First-principles data

Task: estimate the RPBE on rescaled r²SCAN geometries result for one phosphorus atom captured by a single vacancy in Ru [P6_3/mmc] (P next to 12 Ru, including the vacancy's formation, P taken from PH3 with release of H2) (remark: not checked against measurements).
Answer: dissolution energy neglecting zero-point vibrations 0.50 eV and ΔE_sol (with r2SCAN ZPE correction) 0.30 eV

Q: What does DFT-r2SCAN give for a substitutional Co impurity at the N site in Ti2N [P4_2/mnm] (rich limits set by the pure elements or spontaneous vacancies, ignoring other compounds) (remark: not checked against measurements)?
A: The Co impurity formation energy in the Ti-rich limit, referenced to bulk Co is 1.91 eV and the Co impurity formation energy in the N-rich limit, referenced to bulk Co is 6.31 eV.

Q: What does PBEsol on r²SCAN geometries give for a substitutional Au impurity at the Si site in CoSi2 [Fm-3m] (remark: not checked against measurements)?
A: The Au impurity formation energy, referenced to bulk Au and bulk Si is 2.30 eV.

Task: estimate the optB86b-vdW on r²SCAN geometries result for a substitutional Mn impurity at the W site in WN [Pm-3m] (remark: not checked against measurements).
Answer: Mn impurity formation energy, referenced to bulk Mn and bulk W 0.88 eV

Task: estimate the PBE0-D3(BJ) on r²SCAN+rVV10 geometries result for one CH4 molecule in hydrogenated silicon nitride glass (SiN:H, H atomic fraction 20%) represented by Si44N62H26 (at one cell's lowest site, centred 1.91 Å from the nearest atom of the undisturbed glass, closest contact H to H 1.91 Å) (remark: not checked against measurements; the glass is a bond-switching model).
Answer: solution energy E_sol (gas-phase reference, negative = bound) 0.36 eV

Q: What does r²SCAN on r²SCAN+rVV10 geometries give for one Kr atom in a-SiOCN containing 11 at.% H (Si40O40N18C10H14 cell) (at one cell's lowest site, centred 2.8 Å from the nearest atom of the undisturbed glass, closest contact Kr to H 2.80 Å) (remark: not checked against measurements; the glass is a bond-switching model)?
A: The solution energy E_sol (gas-phase reference, negative = bound) is -0.07 eV.

Task: estimate the r²SCAN+rVV10 on rescaled r²SCAN geometries result for hydrogen trapped by the silicon vacancy in Pd2Si [P-62m] (the lowest of the inequivalent Si sites, H next to 3 Pd, including the vacancy's formation, H taken from H2 gas, removed Si referred to the pure element) (remark: not checked against measurements).
Answer: dissolution energy neglecting zero-point vibrations 2.40 eV and ΔE_sol (with r2SCAN ZPE correction) 2.42 eV

Task: estimate the DD-PBE0 on r²SCAN geometries result for interstitially incorporated Ru in amorphous Si3N4 (charge +3, Fermi level at mid-gap, mean over cells' lowest sites) (remark: not checked against measurements; a learned potential made the glass; the guest binds to a flaw of the glass in some cells).
Answer: solution energy with a gas-phase Ru atom as reference -0.41 eV

Q: What does RPBE on r²SCAN geometries give for interstitial Cu in Ta2C [P-3m1] (remark: not checked against measurements)?
A: The dissolution energy of Cu, referenced to bulk Cu is 4.19 eV.

Task: estimate the PBEsol on rescaled r²SCAN geometries result for O trapped at a vacancy in Rh [Fm-3m] (O next to 3 Rh, including the vacancy's formation, O taken from H2O with release of H2) (remark: not checked against measurements).
Answer: dissolution energy neglecting zero-point vibrations 4.27 eV and ΔE_sol (with r2SCAN ZPE correction) 4.05 eV

Q: What does HSE06 on r²SCAN geometries give for an additional Mg atom in carbon-doped oxide (SiCOH) with one methyl per Si atom (charge 0, mean over cells' lowest sites) (remark: not checked against measurements; the glass is a bond-switching model)?
A: The solution energy with a gas-phase Mg atom as reference is -0.32 eV.

Task: estimate the optB86b-vdW on r²SCAN geometries result for a substitutional Zr impurity at the Ti site in TiAl3 [I4/mmm] (remark: not checked against measurements).
Answer: Zr impurity formation energy, referenced to bulk Zr and bulk Ti -0.12 eV

Q: What does r²SCAN+rVV10 on r²SCAN geometries give for an extra Sb atom in organosilicate glass (SiCOH) with one methyl group to each Si (charge +2, Fermi level at mid-gap, mean over cells' lowest sites) (remark: not checked against measurements; the glass is a bond-switching model)?
A: The E_sol (ref. bulk Sb) is 5.70 eV and the solution energy with a gas-phase Sb atom as reference is 2.91 eV.

Task: estimate the DFT-r2SCAN result for a substitutional Mn impurity at the C site in WC [P-6m2] (rich limits set by the pure elements or spontaneous vacancies, ignoring other compounds) (remark: not checked against measurements).
Answer: Mn impurity formation energy in the W-rich limit, referenced to bulk Mn 5.22 eV and Mn impurity formation energy in the C-rich limit, referenced to bulk Mn 5.68 eV

Q: What does DD-PBE0 on r²SCAN geometries give for interstitially incorporated Al in amorphous TeO2 (charge +1, Fermi level at mid-gap, mean over cells' lowest sites) (remark: not checked against measurements; a learned potential made the glass)?
A: The solution energy with a gas-phase Al atom as reference is -8.26 eV.

Q: What does RPBE on rescaled r²SCAN geometries give for nitrogen trapped by the aluminum vacancy in Ru2Al3 [I4/mmm] (the lowest of the inequivalent Al sites, N next to 1 Al and 4 Ru, including the vacancy's formation, N taken from N2 gas, removed Al referred to the pure element) (remark: not checked against measurements)?
A: The dissolution energy neglecting zero-point vibrations is 3.10 eV and the ΔE_sol (with r2SCAN ZPE correction) is 3.12 eV.

Q: What does DFT-r2SCAN give for an extra Bi atom in amorphous SiO2 (charge 0, mean over cells' lowest sites) (remark: not checked against measurements; a learned potential made the glass)?
A: The E_sol (ref. bulk Bi) is 2.33 eV and the solution energy with a gas-phase Bi atom as reference is 0.05 eV.

Task: estimate the r²SCAN+rVV10 result for one CO2 molecule in compacted SiO2 glass (at one cell's lowest site, centred 2.01 Å from the nearest atom of the undisturbed glass, closest contact C to O 2.47 Å) (remark: not checked against measurements; the glass is a bond-switching model).
Answer: solution energy E_sol (gas-phase reference, negative = bound) 0.20 eV and zero-point correction to the dissolution energy 0.05 eV

Q: What does PBE0-D3(BJ) on r²SCAN+rVV10 geometries give for one NH3 molecule in hydrogenated amorphous SiCN with 39 atomic percent hydrogen (simulated as Si36N22C28H54) (at one cell's lowest site, centred 2 Å from the nearest atom of the undisturbed glass, closest contact N to H 1.91 Å) (remark: not checked against measurements; the glass is a bond-switching model)?
A: The solution energy E_sol (gas-phase reference, negative = bound) is -0.61 eV.

Task: estimate the optB86b-vdW on r²SCAN geometries result for interstitial Si in MoN [Pnma] (remark: not checked against measurements; the perfect host can distort, which makes this less sure).
Answer: dissolution energy of Si, referenced to bulk Si 6.30 eV

Task: estimate the DFT-r2SCAN result for a single Ru impurity atom in fluorosilicate glass (FSG) (SiOF) with 7% F (charge 0, mean over cells' lowest sites) (remark: not checked against measurements; the glass is a bond-switching model).
Answer: E_sol (ref. bulk Ru) 5.13 eV and solution energy with a gas-phase Ru atom as reference -1.14 eV

Task: estimate the HSE06 on r²SCAN geometries result for interstitially incorporated Ir in amorphous Al2O3 (charge +2, Fermi level at mid-gap, mean over cells' lowest sites) (remark: not checked against measurements; a learned potential made the glass; the glass settled further in some cells).
Answer: solution energy with a gas-phase Ir atom as reference -2.46 eV

Q: What does HSE06 on r²SCAN geometries give for an additional Ga atom in organosilicate glass (SiCOH) containing one CH3 group for every three Si (charge +1, Fermi level at mid-gap, mean over cells' lowest sites) (remark: not checked against measurements; the glass is a bond-switching model)?
A: The solution energy with a gas-phase Ga atom as reference is -1.59 eV.

Task: estimate the PBEsol on r²SCAN geometries result for interstitially incorporated Ag in amorphous Ti38B25N37 (relaxed from the largest voids, mean over sites) (remark: not checked against measurements; a learned potential made the glass).
Answer: E_sol (ref. bulk Ag) 1.60 eV

Q: What does r²SCAN+rVV10 on rescaled r²SCAN geometries give for hydrogen trapped by the molybdenum vacancy in Mo2C [Pbcn] (H next to 3 Mo and 1 C, including the vacancy's formation, H taken from H2 gas, removed Mo referred to the pure element) (remark: not checked against measurements)?
A: The dissolution energy neglecting zero-point vibrations is 2.45 eV and the ΔE_sol (with r2SCAN ZPE correction) is 2.50 eV.

Q: What does HSE06 on r²SCAN geometries give for an extra Ca atom in amorphous SiO2 (charge +1, Fermi level at mid-gap, mean over cells' lowest sites) (remark: not checked against measurements; a learned potential made the glass)?
A: The solution energy with a gas-phase Ca atom as reference is -2.72 eV.

Task: estimate the DD-PBE0 on r²SCAN geometries result for interstitially incorporated Al in amorphous CaMgSi2O6 (charge +1, Fermi level at mid-gap, mean over cells' lowest sites) (remark: not checked against measurements; a learned potential made the glass).
Answer: solution energy with a gas-phase Al atom as reference -4.91 eV

Task: estimate the PBEsol on r²SCAN geometries result for a substitutional Pt impurity at the Ti site in TiN [Fm-3m] (remark: not checked against measurements).
Answer: Pt impurity formation energy, referenced to bulk Pt and bulk Ti 7.60 eV

Q: What does PBE0-D3(BJ) on r²SCAN+rVV10 geometries give for one He atom in a-SiC:H (42 at.% H, Si40C44H60) (at one cell's lowest site, centred 2.31 Å from the nearest atom of the undisturbed glass, closest contact He to H 2.35 Å) (remark: not checked against measurements; the glass is a bond-switching model)?
A: The solution energy E_sol (gas-phase reference, negative = bound) is -0.01 eV.

Task: estimate the DFT-r2SCAN result for a substitutional Ga impurity at the Al site in NiAl [Pm-3m] (rich limits set by the pure elements or spontaneous vacancies, ignoring other compounds) (remark: not checked against measurements).
Answer: Ga impurity formation energy in the Ni-rich limit, referenced to bulk Ga -0.73 eV and Ga impurity formation energy in the Al-rich limit, referenced to bulk Ga 0.32 eV

Q: What does PBE0-D3(BJ) on r²SCAN+rVV10 geometries give for one NO molecule in phosphosilicate glass (PSG) with P:Si = 1:8 (Si32P4O74 model) (at one cell's lowest site, centred 3.29 Å from the nearest atom of the undisturbed glass, closest contact O to O 3.08 Å) (remark: not checked against measurements; the glass is a bond-switching model; the search can miss sites where the gas takes an electron or reacts)?
A: The solution energy E_sol (gas-phase reference, negative = bound) is -0.30 eV.

Q: What does r²SCAN+rVV10 on r²SCAN geometries give for interstitially incorporated Fe in amorphous SiO2 (charge +2, Fermi level at mid-gap, mean over cells' lowest sites) (remark: not checked against measurements; a learned potential made the glass)?
A: The E_sol (ref. bulk Fe) is 3.33 eV and the solution energy with a gas-phase Fe atom as reference is -1.56 eV.